First-principles data

Within HSE06, the V_Cu^{0} defect (next to 6 Cu and 6 Pt) in Pt7Cu5 (space group Pmm2) (36-atom supercell) is found to have a density of states within about 0.4 eV of the Fermi level of 0.478 states/eV per atom.
A neutral C vacancy (site 2 of 6) in Cr3WMo2C6 (space group P3m1) (48-atom cell) was studied in PBEsol, where its density of states within about 0.4 eV of the Fermi level equals 0.327 states/eV per atom.